DFT results

monoclinic Ge1 Mg1 Pb2 S2 Se2 [C2, no. 5] by DFT-PBEsol (remark: doubtful: the cell and its end members may not have kept one structure) → Pb2MgGeS4–Pb2MgGeSe4 mixing energy (Pmm2 endmembers as reference) 5.725 meV/atom